Task: estimate the r2SCAN result for Zn3Ir2Mg2 in C2/m.
Answer: states at the Fermi level per eV per atom of its element (Ir 5d) 0.33 and states at the Fermi level per eV per atom of its element (Zn 3d) 0.010

Q: What does r2SCAN give for BiInPd2 in P4/mmm?
A: The states at the Fermi level per eV per atom of its element (Pd 4d) is 0.21, the states at the Fermi level per eV per atom of its element (In 5s) is 0.094, the states at the Fermi level per eV per atom of its element (In 5p) is 0.34, the states at the Fermi level per eV per atom of its element (Bi 6s) is 0.085 and the states at the Fermi level per eV per atom of its element (Bi 6p) is 0.48.

Task: estimate the r2SCAN result for Y6As2TeS3 in C2/m.
Answer: states at the Fermi level per eV per atom of its element (Y 4d) 0.52, states at the Fermi level per eV per atom of its element (As 4s) 0.003, states at the Fermi level per eV per atom of its element (As 4p) 0.083, states at the Fermi level per eV per atom of its element (Te 5s) 0.003, states at the Fermi level per eV per atom of its element (Te 5p) 0.073 and states at the Fermi level per eV per atom of its element (S 3p) 0.048

Task: estimate the r2SCAN result for Al12Pt7Sr2 in P-6.
Answer: states at the Fermi level per eV per atom of its element (Sr 4d) 0.35, states at the Fermi level per eV per atom of its element (Pt 5d) 0.18 and states at the Fermi level per eV per atom of its element (Al 3p) 0.34

Q: What does r2SCAN give for AlPt4Mg3 in P4/mmm?
A: The states at the Fermi level per eV per atom of its element (Pt 5d) is 0.22 and the states at the Fermi level per eV per atom of its element (Al 3p) is 0.27.

Q: What does r2SCAN give for Zn3CuBa2Ge4 in P-4m2?
A: The states at the Fermi level per eV per atom of its element (Ba 5d) is 0.25, the states at the Fermi level per eV per atom of its element (Cu 3d) is 0.19, the states at the Fermi level per eV per atom of its element (Zn 3d) is 0.013, the states at the Fermi level per eV per atom of its element (Ge 4s) is 0.029 and the states at the Fermi level per eV per atom of its element (Ge 4p) is 0.46.

Task: estimate the r2SCAN result for AlMo6V2 in C2/m.
Answer: states at the Fermi level per eV per atom of its element (V 3d) 1.15, states at the Fermi level per eV per atom of its element (Mo 4d) 0.56 and states at the Fermi level per eV per atom of its element (Al 3p) 0.31

Q: What does r2SCAN give for InCuRhSc in F-43m?
A: The states at the Fermi level per eV per atom of its element (Sc 3d) is 0.66, the states at the Fermi level per eV per atom of its element (Rh 4d) is 0.56, the states at the Fermi level per eV per atom of its element (Cu 3d) is 0.13, the states at the Fermi level per eV per atom of its element (In 5s) is 0.054 and the states at the Fermi level per eV per atom of its element (In 5p) is 0.51.

Task: estimate the r2SCAN+rVV10 result for InBa3P in C2/m.
Answer: states at the Fermi level per eV per atom of its element (Ba 5d) 0.34, states at the Fermi level per eV per atom of its element (In 5s) 0.007, states at the Fermi level per eV per atom of its element (In 5p) 0.80 and states at the Fermi level per eV per atom of its element (P 3p) 0.068

Task: estimate the r2SCAN result for InNiMg in P2_1/m.
Answer: states at the Fermi level per eV per atom of its element (Ni 3d) 0.44, states at the Fermi level per eV per atom of its element (In 5s) 0.051 and states at the Fermi level per eV per atom of its element (In 5p) 0.47

Task: estimate the r2SCAN result for Hf6IrIn2 in P-62m.
Answer: states at the Fermi level per eV per atom of its element (Hf 5d) 1.05, states at the Fermi level per eV per atom of its element (Ir 5d) 0.34, states at the Fermi level per eV per atom of its element (In 5s) 0.019 and states at the Fermi level per eV per atom of its element (In 5p) 0.20

Task: estimate the r2SCAN result for SnY2LaN in P4/mmm.
Answer: states at the Fermi level per eV per atom of its element (La 5d) 0.78, states at the Fermi level per eV per atom of its element (La 4f) 0.12, states at the Fermi level per eV per atom of its element (Y 4d) 0.93, states at the Fermi level per eV per atom of its element (Sn 5s) 0.025, states at the Fermi level per eV per atom of its element (Sn 5p) 0.19 and states at the Fermi level per eV per atom of its element (N 2p) 0.078

Task: estimate the r2SCAN+rVV10 result for Ba2Ga2As2P in C2/m.
Answer: states at the Fermi level per eV per atom of its element (Ba 5d) 0.11, states at the Fermi level per eV per atom of its element (Ga 4s) 0.12, states at the Fermi level per eV per atom of its element (Ga 4p) 0.10, states at the Fermi level per eV per atom of its element (As 4s) 0.033, states at the Fermi level per eV per atom of its element (As 4p) 0.11 and states at the Fermi level per eV per atom of its element (P 3p) 0.038

Task: estimate the r2SCAN result for TaFeNiRu in Pmmm.
Answer: states at the Fermi level per eV per atom of its element (Ta 5d) 0.28, states at the Fermi level per eV per atom of its element (Fe 3d) 0.65, states at the Fermi level per eV per atom of its element (Ni 3d) 0.32 and states at the Fermi level per eV per atom of its element (Ru 4d) 0.41

Q: What does r2SCAN give for Fe2AsS3 in Pm?
A: The states at the Fermi level per eV per atom of its element (Fe 3d) is 0.10, the states at the Fermi level per eV per atom of its element (As 4s) is 0.001, the states at the Fermi level per eV per atom of its element (As 4p) is 0.064 and the states at the Fermi level per eV per atom of its element (S 3p) is 0.050.

Task: estimate the r2SCAN result for Au4AgCa2Si3 in P-4m2.
Answer: states at the Fermi level per eV per atom of its element (Ca 3d) 0.29, states at the Fermi level per eV per atom of its element (Ag 4d) 0.062, states at the Fermi level per eV per atom of its element (Au 5d) 0.12 and states at the Fermi level per eV per atom of its element (Si 3p) 0.51

Q: What does r2SCAN+rVV10 give for InPd2BaSb in P4/nmm?
A: The states at the Fermi level per eV per atom of its element (Ba 5d) is 0.29, the states at the Fermi level per eV per atom of its element (Pd 4d) is 0.17, the states at the Fermi level per eV per atom of its element (In 5s) is 0.044, the states at the Fermi level per eV per atom of its element (In 5p) is 0.47, the states at the Fermi level per eV per atom of its element (Sb 5s) is 0.039 and the states at the Fermi level per eV per atom of its element (Sb 5p) is 0.40.

Task: estimate the r2SCAN result for AlIrLa4 in F-43m.
Answer: states at the Fermi level per eV per atom of its element (La 5d) 1.00, states at the Fermi level per eV per atom of its element (La 4f) 0.11, states at the Fermi level per eV per atom of its element (Ir 5d) 0.29 and states at the Fermi level per eV per atom of its element (Al 3p) 0.42

Task: estimate the r2SCAN result for AlAuBaGe2 in I4mm.
Answer: states at the Fermi level per eV per atom of its element (Ba 5d) 0.24, states at the Fermi level per eV per atom of its element (Au 5d) 0.097, states at the Fermi level per eV per atom of its element (Al 3p) 0.22, states at the Fermi level per eV per atom of its element (Ge 4s) 0.045 and states at the Fermi level per eV per atom of its element (Ge 4p) 0.36

Q: What does r2SCAN give for chromium tetraphosphide in Cc?
A: The states at the Fermi level per eV per atom of its element (Cr 3d) is 0.78 and the states at the Fermi level per eV per atom of its element (P 3p) is 0.083.

Q: What does r2SCAN give for Y2Pd5Au in I4/mmm?
A: The states at the Fermi level per eV per atom of its element (Y 4d) is 0.24, the states at the Fermi level per eV per atom of its element (Pd 4d) is 0.041 and the states at the Fermi level per eV per atom of its element (Au 5d) is 0.011.

Q: What does r2SCAN give for Al2FeB2 in P4/mbm?
A: The states at the Fermi level per eV per atom of its element (Fe 3d) is 0.77, the states at the Fermi level per eV per atom of its element (Al 3p) is 0.040 and the states at the Fermi level per eV per atom of its element (B 2p) is 0.25.

Task: estimate the r2SCAN result for Al3GaPd2Sc2 in Cm.
Answer: states at the Fermi level per eV per atom of its element (Sc 3d) 0.81, states at the Fermi level per eV per atom of its element (Pd 4d) 0.13, states at the Fermi level per eV per atom of its element (Ga 4s) 0.024, states at the Fermi level per eV per atom of its element (Ga 4p) 0.28 and states at the Fermi level per eV per atom of its element (Al 3p) 0.28

Task: estimate the r2SCAN result for Sn6Nb6La in P6/mmm.
Answer: states at the Fermi level per eV per atom of its element (La 5d) 0.13, states at the Fermi level per eV per atom of its element (La 4f) 0.037, states at the Fermi level per eV per atom of its element (Nb 4d) 0.41, states at the Fermi level per eV per atom of its element (Sn 5s) 0.010 and states at the Fermi level per eV per atom of its element (Sn 5p) 0.082